Ru(EtCp)2 adsorbed on bare Rh(111), adsorbed without dissociation, 1.01/nm² by r2SCAN+rVV10 (remark: partly dissociated, with a bond stretched by over 18%) → d_min(Ru_ads-Rh_surf) 2.53 Å, d_min(C_ads-Rh_surf) 2.09 Å, d_min(H_ads-Rh_surf) 1.89 Å, largest change in d(Ru–C) from the free to the adsorbed molecule 1.417 Å, largest change in d(C–H) from the free to the adsorbed molecule 0.068 Å, largest C-C bond length change upon adsorption 0.065 Å
symmetric Σ57 (445) tilt boundary about [11̄0] in bcc-W by RPBE (remark: the same calculation in r2SCAN missed its lab check) → σ_GB (grain boundary energy) 2.395 J/m2
gas-phase reaction Ir(acac)3 + H2O → Ir(OH)(acac)2 + Hacac, acac: acetylacetonato by r2SCAN-D4//PBE0-D3(BJ) (remark: not checked against measurements) → ΔH(298 K) of reaction 165.8 kJ/mol
elementary step SiFI₃* + * → SiI₃* + F* on TaSi₂(101̄2) with Si termination by harmonic transition-state theory on RPBE//rev-vdW-DF2 (remark: the path may rise further; only an estimate, as no saddle converged; further bonds break past the saddle) → log10 of the reverse rate constant in s⁻¹ at 300 °C, per site at unit coverages 2.1, log10 of the reactive sticking coefficient at 300 °C -12.2
F on O's site in a stack of monoclinic HfO2(010) between TiN(001) electrodes with 3.7 more O per nm², 2.0 Å from the electrode's outer plane at interface 1, at a site bonded to 2 Hf + 1 Ti, 9.4×10¹³ per cm² by LAK (remark: one site in one model; only its sign was checked against measurements) → ΔSBH for electrons (positive = increase in effective work function) -0.15 eV
InP, Hᵢ-B_In associate, ground-state configuration in each charge state by DD-r2SCAN → transition level (+/-) above E_v 1.02 eV, dε(+1/-1)/dP, referenced to the VBM -28 meV/GPa, ∂(E_CBM − ε(+1/-1))/∂P 116 meV/GPa
InAs:Sn (F-43m, N_Sn = 6.6×10²⁰ cm⁻³, 3.7% of In sites), ordered neutral dopants, lattice constants fixed at pristine r2SCAN+rVV10 values by r²SCAN (remark: not checked against measurements) → SOC correction to E_F − E_C in a rigid-band model of the pristine host at equal electron density -0.002 eV
rutile cell of 8 TiO₂ formula units in which 1 Gd and 1 Ta occupy Ti sites, clamped single-domain crystal at 0 K, lowest-energy atomic arrangement found, optimized at zero stress, space group Cm, referred to ideal rutile axes a ≤ b by PBEsol (remark: the same calculation in r2SCAN+rVV10 missed its lab check; a very soft mode makes the permittivity uncertain along one axis; the cell is polar, so this may be a frozen ferroelectric's response; its symmetry isn't settled; undoped rutile TiO2 comes out much too soft) → smallest principal value of the zero-frequency dielectric tensor 57.0, intermediate principal value of the static permittivity tensor 96.3, lower bound on the highest principal static permittivity 150
a free-standing (011) film of 4 cation layers cut from polar orthorhombic (Pca21) ZrO2, polar axis c, with 3 H2O taken up on each face and 1 × (H⁺ taken off on the positive face and H⁺ added on the negative face) per 38 Å² cell by r2SCAN+rVV10 (remark: not checked against measurements) → mean cation–anion bond length in cation layer 1 (numbered from the positively polarized face) 2.124 Å, mean cation–anion bond length in cation layer 2 (numbered from the positively polarized face) 2.156 Å, mean cation–anion bond length in cation layer 3 (numbered from the positively polarized face) 2.148 Å, mean cation–anion bond length in cation layer 4 (numbered from the positively polarized face) 2.128 Å
F–Ir pair (neutral atoms, isolated), lowest electronic state found, relative to the separated-atom limit by scalar-relativistic ωB97M-V (remark: not checked against measurements) → pair interaction energy at an interatomic distance of 0.2 Å 10770.2 eV, pair interaction energy at an interatomic distance of 0.25 Å 6641.4 eV, pair interaction energy at an interatomic distance of 0.3 Å 4274.9 eV, pair interaction energy at an interatomic distance of 0.35 Å 2846.9 eV, pair interaction energy at an interatomic distance of 0.4 Å 1971.6 eV, pair interaction energy at an interatomic distance of 0.45 Å 1407.6 eV
RuSi (Pm3̄m), randomly placed interstitial O atoms, concentration of 11.8 per 100 host sites, no thermal vibrations, isotropic average by PBEsol + Kubo-Greenwood (remark: not checked against measurements; the true value may be far higher, owing to localization; many defects may have changed form on relaxing; a cell changed shape, which a film might not allow) → residual resistivity ρ_0 357 μΩ·cm, specific residual resistivity of the defects ρ_0/c 30 μΩ cm per % of sites
reaction Ti(CH3NCH2)(N(CH3)2)2(Cp)* → Ti(N(CH3)2)2(Cp)* + CH3NCH2* on Al-terminated γ-TiAl(110) by harmonic transition-state theory on r2SCAN+rVV10//rev-vdW-DF2 (remark: the same calculation in rev-vdW-DF2 missed its lab check on barriers; the energy of spin polarization is rev-vdW-DF2's; the program warned about an electronic state; may be too high, as its change with spin is borrowed; the slab's lower magnetic state isn't used) → base-10 logarithm of the forward reaction rate constant in s⁻¹ at 200 °C 7.3, base-10 logarithm of the forward reaction rate constant in s⁻¹ at 300 °C 8.1, base-10 logarithm of the forward reaction rate constant in s⁻¹ at 400 °C 8.6, log10 of the reverse rate constant in s⁻¹ at 300 °C, per site at unit coverages -3.7
SiO₂(101) surface (α-cristobalite) bearing 4.9 OH/nm² as single silanols, reaction O-AlCl2* + H → O-AlCl* + HCl (ligand's removal by a hydrogen atom; following O-H* + AlCl3 → O-AlCl2* + HCl; the grafted Al is bonded to one O and one OH of the surface), surface supercell of 1.63 nm² by RPBE//r2SCAN+rVV10 (remark: not checked against measurements) → activation energy from the adsorbed state 0.71 eV, transition-state energy relative to the separated reactants 0.79 eV, reverse reaction barrier relative to the adsorbed product state 0.30 eV, overall barrier height, largest energy difference between any state and a later, higher one, counting desorption 0.79 eV
wurtzite GaN containing 8.33 at.% scandium relative to total cations, (0001) film, in-plane biaxial strain +2%, a single quasi-random Ga₄₄Sc₄N₄₈ configuration, best (lowest) unconstrained path found for reversing P in 48 f.u. by PBEsol (remark: not checked against measurements) → polarization reversal barrier 94.8 meV per formula unit
amorphous Si₃N₄ (4.3 NH₂/nm², 4.3 NH/nm²) after the reaction Mo(cht)(CO)₃ → Mo(cht)(CO)₂* + CO, reaction Mo(cht)(CO)2* + H2 → MoH(cht)(CO)2* + H* (with that H on an atom that held the fragment), supercell area of 1.16 nm² by ωB97M-V//r2SCAN+rVV10 (remark: not checked against measurements; a lower path may exist; its edge-sharing tetrahedra may be unusually reactive; one patch of a glass that a learned potential made; the adsorbed and transition states count from slightly different forms of the surface; the reference surface relaxed to a lower form; the slab has a lower form) → activation barrier from the adsorbed state 1.00 eV
amorphous form of InGaZnO₄, Ga atom (bonded to 4 O; 3.99 Å from the defect) at an O vacancy holding one H (charge +1; as H on metal; the missing O was bonded to 1 In, 1 Ga and 2 Zn; nearest metals Ga at 2.0 Å, Zn at 2.2 Å, Zn at 2.4 Å, In at 3.0 Å and Ga at 3.1 Å) by r²SCAN (remark: such values missed their lab check; a learned potential made the glass) → C_Q (e²qQ/h) of ⁷¹Ga -14.6 MHz, η_Q 0.75
CCHOH* + O* -> CCHO* + OH* on Ru (0001) by r2SCAN+rVV10//rev-vdW-DF2 (remark: not checked against measurements) → reaction energy with each species adsorbed separately 0.57 eV
Al₃Sc (Pm3̄m), L12 structure, in shear on (111) along [11-2], other stresses relaxed by r²SCAN → interatomic distance of the most elongated Al-Sc neighbor pair at 17.5% applied shear strain 3.194 Å, interatomic distance of the most elongated Al-Sc neighbor pair at 21% applied shear strain 3.262 Å, interatomic distance of the most elongated Al-Sc neighbor pair at 22.8% applied shear strain 3.296 Å, interatomic distance of the most elongated Al-Sc neighbor pair at 24.5% applied shear strain 3.326 Å
wurtzite Al0.75Sc0.25N with Y on 16.7% of the cation sites, (0001) film at -3% biaxial strain, one quasi-random Al28Sc12Y8N48 cell by r²SCAN (remark: the same calculation in r2SCAN+rVV10 missed its lab check) → electromechanical coupling coefficient k_t² 8.8 %
amorphous multicomponent oxide with In, Ga and Zn cations in a mole ratio of 3:1:2, Zn atom (bonded to 5 O at 1.94 to 2.39 Å), no defects, quench #1 by HSE06 on r2SCAN geometries (remark: such values missed their lab check; a learned potential made the glass) → ⁶⁷Zn C_Q -14.8 MHz
SiF₃-OB(OH)₂ + HF₂⁻ reaction in water (Si–O cleavage, borosilicate glass cluster model), 3 additional H2O treated explicitly, etchant at 1 mol dm⁻³, associative route as a second alternative to the lowest found by r2SCAN-D4/SMD//B3LYP-D4 (remark: this method missed its lab check; rough, as a constrained structure stands in for a saddle) → effective activation Gibbs energy at 25 °C (maximum rise above the lowest preceding minimum, reactants included) 22.0 kJ/mol
Si–Nb pair (neutral atoms, isolated), lowest electronic state obtained, classical binary collision, repulsive part of the potential only, silicon on niobium at rest, incident energy in the lab frame by scalar-relativistic r2SCAN (remark: not checked against measurements) → nuclear stopping cross section at 130 eV 176 eV Å², nuclear stopping cross section at 391 eV 315 eV Å², nuclear stopping cross section at 1302 eV 505 eV Å², nuclear stopping cross section at 3907 eV 722 eV Å²
InN, Sb_In defect, defect charge +2, conc. 1E20 cm-3, w/o free-carrier scattering, directional avg. by HSE06 (partly with r2SCAN force constants) + T-matrix and Boltzmann transport (remark: the same calculation in r2SCAN missed its lab check on dopants that give free carriers; the defect's scattering is probably a little low) → relative lowering of the 300 K lattice thermal conductivity 35 %, Δ(1/κ) at 300 K 4.0 m K/kW
ZrAl₃ (I4/mmm), (001) surface plane, outer planes as cut: Al2/Al/Zr/Al2 at depths of 0.0/2.2/2.3/4.3 Å, axes: 4.0 × 4.0 × 17.3 Å by RPBE//rev-vdW-DF2 (remark: not checked against measurements) → specific surface energy (at mid-range chemical potentials) 1.4 J/m2